Simulation summary

Within HSE06 hybrid DFT, F on O's site next to Sn on Zn's site in wurtzite ZnO in P63mc (in its lowest form at each charge) (remark: the pair may not be bound; its two charges lie on unlike sites or axes; not checked against measurements) is found to have a (+3/+1) defect level above the top of the valence band of 1.50 eV, a linear pressure coefficient of ε(+3/+1) − E_VBM of -37 meV/GPa and a pressure dependence of the (+3/+1) level depth below E_C, d(E_C − E_T)/dP of 53 meV/GPa.
an adatom of Al on free-standing monolayer 1T-SnS2 was studied in dielectric-dependent range-separated hybrid r²SCAN (remark: depends on the cell's size; the adatom has sunk in, nearly as a split interstitial; the same atoms are lower as another defect; such values missed their lab check), where its (0/-1) defect level above the top of the valence band equals 3.00 eV, its (0/-1) defect level below the bottom of the conduction band equals 0.58 eV and its (0/-1) charge transition level relative to the vacuum level equals -5.02 eV.
A Bi_Se center in orthorhombic Sb₂Se₃ (4c site, 3-fold coordinated by antimony, average site–Sb distance 2.87 Å) was studied in G0W0 from r²SCAN + r²SCAN+rVV10 relaxation energies (remark: spin-orbit coupling matters here, and is left out; a lower state may be missing; not converged with the cell's size; not checked against measurements), where its (+1/-1) defect level above the top of the valence band equals 0.81 eV.
Within DD-r²SCAN, a vanadium-for-titanium substitution in rutile TiO₂ in P4₂/mnm (total magnetization (μB): 0 for q = +1, 1 for q = 0) (remark: depends on the cell's size) is found to have a (+1/0) defect level above the top of the valence band of 1.74 eV and a (+1/0) defect level below the bottom of the conduction band of 1.73 eV.